First-principles data

LiNO3 [R-3c], +0.75% uniaxial strain along [11-20] by DFT (LDA) => calculated smallest valence-to-conduction band gap at the same k-point 3.319 eV